crystal	case	theory	wavenumber of the lowest-lying optical phonon at the Brillouin zone centre (negative if imaginary) [cm⁻¹]
B19 WIr	-1.5% biaxial strain in the (010) plane	GGA-PBEsol	107.6